Computed values

## amorphous SiO2 with 4.1 OH per nm², reaction [C2H3O2]* + HfCp(NMe2)3 → NMe2* + [C2H3O2]Hf(C5H5)(NMe2)2 (HfCp(NMe2)3 = (cyclopentadienyl)tris(dimethylamido)hafnium) at a full inhibitor layer of acetic acid (bound by AcOH + OH* → C2H3O2* + H2O; 3.4 per nm²), 1.45 nm² cell
rev-vdW-DF2//r2SCAN+rVV10 results
remark: not checked against measurements; one patch of a glass that a learned potential made; the slab has a lower form
reaction energy before product desorption, relative to the separated reactants: -1.17 eV

## N(CH3)2* + O* -> CH3NCH2* + OH* on Cu (111)
optB88-vdW//rev-vdW-DF2 results
remark: not checked against measurements
reaction energy with each species adsorbed separately: -0.39 eV

## H atom transfer from adsorbed CH2NH to the Si-terminated NbSi2(10-12) surface, leaving CH2N*
optB88-vdW//rev-vdW-DF2 results
remark: not checked against measurements; the surface itself rearranges
reaction energy with each species adsorbed separately: -0.46 eV

## pristine Pt(111), reaction Ru(chd)(CO)3 → RuC9H8O3* (in which its Ru-C bond parts; Ru(chd)(CO)3 = tricarbonyl(1,3-cyclohexadiene)ruthenium), cell footprint 1.07 nm²
rev-vdW-DF2//r2SCAN+rVV10 results
remark: not checked against measurements; its electronic state is in doubt
reaction energy before product desorption, relative to the separated reactants: -2.33 eV

## reaction cyclo[CH(SiCl3)CHCHCHCH]* → (Cp)* + SiCl3* on Ni/Si-terminated NiSi(010) (axes b < a < c)
optB88-vdW//rev-vdW-DF2 results
remark: not checked against measurements
reaction energy with each species adsorbed separately: -0.37 eV

## bare Ru(0001), reaction SiH3(NiPr2) → SiH3* + NiPr2* (dissociative adsorption), 1.01 nm² cell
rev-vdW-DF2//r2SCAN+rVV10 results
remark: not checked against measurements; other bonds change too
reaction energy from separated reactants to product: -2.63 eV

## amorphous Al2O3 with 7.2 OH per 100 Å² of surface, reaction Hthd → thd* + H* (by O-H scission; Hthd = 2,2,6,6-tetramethyl-3,5-heptanedione (enol)), cell footprint 2.22 nm²
HSE06-D3(BJ)//r2SCAN+rVV10 results
remark: not checked against measurements; one patch of a glass that a learned potential made; the slab has a lower form
reaction energy before product desorption, relative to the separated reactants: -0.71 eV

## clean C54-TiSi2(001) surface, reaction HfCp2Me2 → Hf(C5H5)2Me* + Me* (with further changes of bonds; HfCp2Me2 = bis(cyclopentadienyl)dimethylhafnium), cell footprint 1.57 nm²
RPBE//r2SCAN+rVV10 results
remark: not checked against measurements; other bonds change too; the slab has a lower form
reaction energy before product desorption, relative to the separated reactants: 0.73 eV

## a-SiC:H (42 at.% H, Si40C44H60), reaction Si-Si + NH3 → Si-NH2 + H-Si of one molecule with one Si-Si bond, at a representative 2.21 Å Si–Si bond, attacked Si coordinated by 1 H, 2 C and 1 Si, leaving Si by 3 C and 1 Si at 88°, 100° and 115° to the bond
PBE0-D3(BJ) on r2SCAN+rVV10 geometries results
remark: the same calculation in r2SCAN+rVV10 missed its lab check on reaction energies; the glass is a bond-switching model; other bonds change too; the attacked bond doesn't fully break
reaction energy relative to the gas-phase molecule and the pristine glass (negative = exothermic): 0.99 eV

## dissociation of Al(Me-amd)I* into AlI* and Me-amd* on Al/Rh-terminated RhAl(110), Me-amd: N,N'-dimethylacetamidinate
RPBE//rev-vdW-DF2 results
remark: this method puts whole depositions too far uphill; a pose with a barely broken bond is lower
reaction energy with each species adsorbed separately: 0.82 eV

## amorphous InGaZnO4 with 6.9×10¹⁴ OH/cm², reaction O-H* + O-GaMe2* → (O)2GaMe* + CH4 (later ligand exchange; following O-H* + GaMe3 → O-GaMe2* + CH4; the grafted Ga is bonded to two O of the surface), cell cross-section 1.16 nm² parallel to the surface
r2SCAN+rVV10 results
remark: not checked against measurements; one patch of a glass that a learned potential made
reaction energy including product desorption, at the best site found: 0.33 eV

## reaction Al(hfac)(CH3)* → Al(hfac)* + CH3* on Rh(211), hfac: hexafluoroacetylacetonate
RPBE//rev-vdW-DF2 results
remark: this method puts whole depositions too far uphill
reaction energy with each species adsorbed separately: -0.54 eV

## Cl atom transfer from adsorbed SiBrCl3 to the Si-terminated Mo3Si(110) surface, leaving SiBrCl2*
rev-vdW-DF2 results
remark: not checked against measurements; an adsorbed state has a lower form, perhaps behind a barrier
reaction energy with each species adsorbed separately: -1.30 eV

## Al(CH3CH(CH2)CH3)2* → Al(CH3CH(CH2)CH3)* + CH3CH(CH2)CH3* on the Al/Co-terminated CoAl(110) surface
optB88-vdW//rev-vdW-DF2 results
remark: this method puts whole depositions too far uphill
reaction energy with each species adsorbed separately: -0.13 eV

## amorphous HfO2 with 6.7 OH per 100 Å² of surface, reaction O-H* + Hf(NMe2)4 → O-Hf(NMe2)3* + HNMe2 (Hf(NMe2)4 = tetrakis(dimethylamido)hafnium) at a full inhibitor layer of aniline (bound by aniline + OH* → C6H6N* + H2O; 4.2 per nm²), less one molecule per cell,, cell footprint 1.19 nm²
rev-vdW-DF2//r2SCAN+rVV10 results
remark: not checked against measurements; a surface atom is drawn up, over an unknown barrier; one patch of a glass that a learned potential made
reaction energy before product desorption, relative to the separated reactants: -0.52 eV
reaction energy including product desorption, relative to the separated reactants: -0.10 eV

## hydrogenated amorphous silicon carbonitride (a-SiCN:H, 39 at.% H, Si36N22C28H54 cell), reaction Si-CH3 + H2S → Si-SH + CH4 of one molecule with one Si-CH3 bond, one typical site, d(Si–C) = 1.85 Å, ∠Si–C–X = 110°, 111° and 111° to this bond, attacked Si coordination 1 H + 2 N + 1 C, leaving C coordination 3 H + 1 Si
PBE0-D3(BJ) on r2SCAN+rVV10 geometries results
remark: the same calculation in r2SCAN+rVV10 missed its lab check on reaction energies; the glass is a bond-switching model
E(reacted glass) + E(gas-phase by-product) − E(pristine glass) − E(gas-phase reactant): -0.88 eV